DFT results

Calculations on the reaction Si-CH3 + HBr → Si-Br + CH4 of one molecule with one Si-CH3 bond in organosilicate glass (SiCOH) with one methyl group to three Si (modelled as Si30C10O55H30) (at one 1.84 Å bond picked for a low product, with the attacked Si bonded to 3 O and 1 C, and the leaving C to 3 H and 1 Si at angles of 111°, 111° and 111° to the bond) with r²SCAN+rVV10 (remark: barely checked against measurements; the glass is a bond-switching model; probably about 0.2 eV too low, to judge by coupled cluster on molecules) yield a transition-state energy relative to the gas-phase molecule and pristine glass of 1.60 eV and a transition-state energy above the molecule's lowest state beside the bond of 2.05 eV.
Calculations on the reaction Si-O + CH3OH → Si-OCH3 + H-O of one molecule with one Si-O bond in borophosphosilicate glass (BPSG) with 3 B and 2 P atoms per 14 Si atoms (Si28B6P4O75 cell) (one bond chosen as representative, 1.61 Å long, coordination 4 O at the attacked Si and 2 Si at the leaving O, angle at that O 137°) with r²SCAN+rVV10 (remark: barely checked against measurements; the glass is a bond-switching model; probably about 0.2 eV too low, to judge by coupled cluster on molecules; the highest of 2 saddles) yield a transition-state energy relative to the gas-phase molecule and pristine glass of 1.67 eV and a transition-state energy above the molecule's lowest state beside the bond of 1.59 eV.
Calculations on the reaction Ti-O + NH3 → Ti-NH2 + H-O of one molecule with one Ti-O bond in TiSi2O6 (amorphous) (one bond selected for low product energy, r = 2.18 Å, CN(attacked Ti) = 6 O, CN(leaving O) = 3 Ti, angles to the bond at the leaving atom 92° and 98°) with rev-vdW-DF2 on r²SCAN+rVV10 geometries (remark: barely checked against measurements; a learned potential made the glass; other bonds change too; probably about 0.2 eV too low, to judge by coupled cluster on molecules; the search is unsure in glasses with a metal) yield a transition-state energy relative to the gas-phase molecule and pristine glass of 0.36 eV.
With r²SCAN+rVV10, we obtain for the reaction Si-O + NH3 → Si-NH2 + H-O of one molecule with one Si-O bond in Si30B8O72 glass (a borosilicate with cation ratio B:Si = 4:15) (one bond chosen as representative, 1.61 Å long, coordination 4 O at the attacked Si and 2 Si at the leaving O, angle at that O 144°) (remark: barely checked against measurements; the glass is a bond-switching model; probably about 0.2 eV too low, to judge by coupled cluster on molecules) a transition-state energy relative to the gas-phase molecule and pristine glass of 1.52 eV and a transition-state energy above the molecule's lowest state beside the bond of 1.91 eV.
With rev-vdW-DF2 on r²SCAN+rVV10 geometries, we obtain for the reaction Si-Si + H2 → Si-H + H-Si of one molecule with one Si-Si bond in a-SiOₓ (x = 1.75, Si40O70 model) (on average for 2 bonds taken as representative) (remark: barely checked against measurements; the glass is a bond-switching model; probably about 0.2 eV too low, to judge by coupled cluster on molecules; many such bonds gave no path) a transition-state energy relative to the gas-phase molecule and pristine glass of 2.60 eV and a transition-state energy above the molecule's lowest state beside the bond of 2.70 eV.
Calculations on the reaction Ga-O + H2 → Ga-H + H-O of one molecule with one Ga-O bond in Ga2O3 (amorphous) (representative scissile bond of 1.87 Å, attacked Ga center 4-fold coordinated by O, departing O 3-fold by Ga, angled 111° and 121° from that bond) with PBE0-D3(BJ) on r²SCAN+rVV10 geometries (remark: barely checked against measurements; a learned potential made the glass; other bonds change too; probably about 0.2 eV too low, to judge by coupled cluster on molecules; the search is unsure in glasses with a metal; reducing the cations instead may be far more favourable) yield a transition-state energy relative to the gas-phase molecule and pristine glass of 2.27 eV and a transition-state energy above the molecule's lowest state beside the bond of 1.30 eV.
Calculations on the reaction Ge-Ge + H2 → Ge-H + H-Ge of one molecule with one Ge-Ge bond in GeSe (amorphous) (lowest among the bonds of this kind examined) with rev-vdW-DF2 on r²SCAN+rVV10 geometries (remark: barely checked against measurements; a learned potential made the glass; probably about 0.2 eV too low, to judge by coupled cluster on molecules) yield a transition-state energy relative to the gas-phase molecule and pristine glass of 0.76 eV.
Calculations on the reaction Si-O + H2S → Si-SH + H-O of one molecule with one Si-O bond in amorphous SiOCN with 11% H (modelled as Si40O40N18C10H14) (at one 1.68 Å bond picked for a low product, with the attacked Si bonded to 2 O, 1 N and 1 C, and the leaving O to 2 Si at an angle of 153° to the bond) with r²SCAN on r²SCAN+rVV10 geometries (remark: barely checked against measurements; the glass is a bond-switching model; probably about 0.2 eV too low, to judge by coupled cluster on molecules) yield a transition-state energy relative to the gas-phase molecule and pristine glass of 1.77 eV and a transition-state energy above the molecule's lowest state beside the bond of 2.08 eV.
Calculations on the reaction O-H* + SiH2Cl2 → O-SiH2Cl* + HCl (first ligand exchange) on hydroxylated anatase TiO2(001) with 4.7 terminal OH/nm² (1.28 nm² simulation cell) with r²SCAN+rVV10 (remark: this method missed its lab check on barriers; other bonds change too; the saddle covers only part of the step) yield a relative energy of the transition state (zero = separated reactants) of 0.00 eV and an energetic span δE, max(Ej − Ei) with state j after state i, desorption included of 0.65 eV.
With PBE0-D3(BJ) on r²SCAN+rVV10 geometries, we obtain for the reaction Si-C + HBr → Si-Br + H-C of one molecule with one Si-C bond in amorphous SiC:H dielectric whose H atomic fraction is 42% (represented by Si40C44H60) (at one 1.88 Å bond picked as typical, with the attacked Si bonded to 3 C and 1 Si, and the leaving C to 2 H and 2 Si at angles of 101°, 113° and 116° to the bond) (remark: barely checked against measurements; the glass is a bond-switching model; other bonds change too; probably about 0.2 eV too low, to judge by coupled cluster on molecules; a higher saddle may lie on the way) a transition-state energy relative to the gas-phase molecule and pristine glass of 1.99 eV and a transition-state energy above the molecule's lowest state beside the bond of 0.57 eV.
With rev-vdW-DF2 on r²SCAN+rVV10 geometries, we obtain for the reaction Te-O + H2O → Te-OH + H-O of one molecule with one Te-O bond in amorphous TeO2 (mean over 3 typical bonds) (remark: barely checked against measurements; a learned potential made the glass; probably about 0.2 eV too low, to judge by coupled cluster on molecules; many such bonds gave no path; at some sites the attacked bond doesn't fully break) a transition-state energy relative to the gas-phase molecule and pristine glass of 1.12 eV and a transition-state energy above the molecule's lowest state beside the bond of 1.15 eV.
Calculations on the reaction CCTBA → CO* + C11H10Co2O5* (dissociative adsorption) on clean aluminum (111) surface (1.10 nm² simulation cell) with RPBE//r²SCAN+rVV10 (remark: r2SCAN+rVV10 missed its lab check on barriers) yield a relative energy of the transition state (zero = separated reactants) of 1.87 eV and a reverse barrier of 0.37 eV.
Calculations on the reaction Si-Si + CH3OH → Si-OCH3 + H-Si of one molecule with one Si-Si bond in hydrogenated amorphous silicon, with 10% H (modelled as H12Si108) (at one 2.43 Å bond picked for a low product, with the attacked Si bonded to 4 Si, and the leaving Si to 4 Si at angles of 62°, 91° and 119° to the bond) with r²SCAN on r²SCAN+rVV10 geometries (remark: barely checked against measurements; a learned potential made the glass; other bonds change too; some cells of the glass have a lower form; probably about 0.2 eV too low, to judge by coupled cluster on molecules; a higher saddle may lie on the way) yield a transition-state energy relative to the gas-phase molecule and pristine glass of 1.99 eV.
Calculations on the reaction Sn-O + CH3OH → Sn-OCH3 + H-O of one molecule with one Sn-O bond in SnO2 (amorphous) (for cleavage of one 1.93 Å bond selected for a low transition-state energy, where the attacked Sn has 5 O neighbors and the departing O has 2 Sn neighbors, with an Sn–O–Sn angle of 141°) with r²SCAN+rVV10 (remark: barely checked against measurements; a learned potential made the glass; other bonds change too; probably about 0.2 eV too low, to judge by coupled cluster on molecules; the search is unsure in glasses with a metal; the attacked bond doesn't fully break) yield a transition-state energy relative to the gas-phase molecule and pristine glass of 1.33 eV and a transition-state energy above the molecule's lowest state beside the bond of 0.61 eV.
With rev-vdW-DF2 on r²SCAN+rVV10 geometries, we obtain for the reaction Al-O + H2 → Al-H + H-O of one molecule with one Al-O bond in amorphous LaAlO3 (at one 1.76 Å bond picked for a low transition state, with the attacked Al bonded to 4 O, and the leaving O to 1 Al and 3 La at angles of 84°, 123° and 131° to the bond) (remark: barely checked against measurements; a learned potential made the glass; other bonds change too; probably about 0.2 eV too low, to judge by coupled cluster on molecules; the search is unsure in glasses with a metal; the attacked bond doesn't fully break; a higher saddle may lie on the way) a transition-state energy relative to the gas-phase molecule and pristine glass of 1.16 eV.
Calculations on the etch step (*O)3Si(NH2) + HF(g) + H2O(g) → (*O)2SiF(NH2) + *OH + H2O(g) (HF breaking the Si-O back bond, with H2O as the proton's relay) on α-cristobalite SiO2(101) with 4.9 single silanols per nm² (1.63 nm² cell) with HSE06-D3(BJ)//r²SCAN+rVV10 with a ωB97M-V cluster correction (remark: r2SCAN+rVV10 missed its lab check on barriers) yield a transition state energy ETS referenced to the free reactants of -0.13 eV and a reverse barrier from the adsorbed products of 0.08 eV.